Simulation summary

B3LYP-D4/C-PCM with no outer waters run on aqueous [Au(SO4)2]³⁻, linear, singlet, ligand bound by 2 sulfuryl O; ligand, in any protonation state: sulfate finished: zero-point vibrational energy = 87.1 kJ/mol, number of atoms coordinated to Au = 2